Computed values

Within MACE-MPA-0 (machine-learned potential), NaAgSe [Cmme] (remark: doubtful: it relaxed to a cell whose proportions differ from the given one's by over 8%) is found to have a formation enthalpy of -0.61 eV/atom.